When the band of the bend of SiH bonded to two Si (the higher in wavenumber of 2 such; one mode per cell) at the reacting site after the step Cl* + H* → HCl(g) (with both atoms from the first of two neighbouring top atoms that aren't dimerised (SiH-Cl and SiH-H); each site atom also has an outer H) on Si (001) (2×1 phase, H-capped elsewhere) (A_cell = 2.4 nm²) is calculated with PBEsol (remark: the product may have lower forms), the harmonic frequency is 616 cm⁻¹.